phonons alone in r2SCAN, at 300 K run on Bi2 Li3 Pb1 Y3 (space group P-6m2) finished: electron mean free path λ at 300 K (r2SCAN) = 8.0 nm
r2SCAN+U run on Co2 Fe1 Li1 O4 (space group I-42m) finished: volumetric mass density = 4.45 g/cm³, energy relative to the most stable decomposition products = 17 meV/atom
phonons alone in r2SCAN, at 300 K run on LiHo2Ni2B6 (space group Cmmm) finished: electron mean free path λ at 300 K (r2SCAN) = 9.8 nm
hybrid DFT (HSE06) run on Li1 Lu1 O6 Ti2 (space group R3) (remark: without LO-TO splitting) finished: top zone-centre optical mode = 735 cm-1
DFT (r2SCAN) run on Ga1 K1 O4 Sn1 (space group Pna2_1) finished: average volume per atom = 17 Å³/atom
r2SCAN+rVV10 run on Sb3 Zr1 (space group Im-3m) finished: volumetric mass density = 6.81 g/cm³, energy relative to the most stable decomposition products = 424 meV/atom, cohesive energy = 3.66 eV atom⁻¹, density of states at the Fermi level = 0.86 per eV per atom
r2SCAN+rVV10, for the best-conducting or the mean polarisation run on 1T-Nb2CS2 (space group P-3m1) finished: lowest plasmon energy ħω_p (highest-conductivity or averaged polarization) = 22.11 eV
DFT (r2SCAN) run on calcium hydride bromide (space group P4/nmm) finished: average electron effective mass = 0.68 m_0